{"compound": "Cl6 Li1 Pu1 Rb2", "space_group": "Fm3̄m, #225", "method": "r²SCAN+U", "Rb 4p electron count per atom (filled states)": 6.0, "occupied Rb 4p band center relative to the valence band maximum [eV]": -10.48, "Pu 6d electron count per atom (filled states)": 1.9, "Pu 5f electron count per atom (filled states)": 5.3, "occupied Pu 5f band center relative to the valence band maximum [eV]": -0.53, "Cl 3p electron count per atom (filled states)": 5.5}